Simulation summary

When LiScBr4 (P2/c) is calculated with r2SCAN+rVV10, the density is 3.86 g/cm^3, the E$_{compound}$ − E$_{competing}$ phases is 2 meV/atom and the cohesive energy is 3.84 eV/atom. When interstitial Co in Cu6Zn3Sn3Se4S8 (Cm) is calculated with the study of a defect (r2SCAN, against HSE06's band edges), the E$_{form}$ (mid-gap Fermi level, growth conditions favoring the defect) is 2.00 eV and the ΔE$_{f}$ of the interstitial (E$_{F}$ at mid-gap, μ of the pure element) is 1.75 eV.